{"formula": "Mo(110), with half a layer of O in threefold hollows (2×1) versus amorphous SiO2 with 4.1 OH per nm²", "case": "initial uptake of tetrakis(ethylmethylamido)hafnium with no inhibitor, precursor at 10 Pa", "xc": "transition-state theory on r²SCAN+rVV10 (no better than guessing on published processes)", "remark": "this method missed its lab check on sticking probabilities; first steps on ideal surfaces, not a film's selectivity; one patch of a glass that a learned potential made; the slab has a lower form; this approach missed its lab check on selectivity; uptake on O-covered Mo may be too high; uptake on SiO2 may be too high", "log10 of the uptake rate on O-covered Mo over that on SiO2 (150 °C)": 0.0, "log10 of the uptake rate on O-covered Mo over that on SiO2 (250 °C)": 0.0, "log10 of the uptake rate on O-covered Mo over that on SiO2 (350 °C)": 0.0}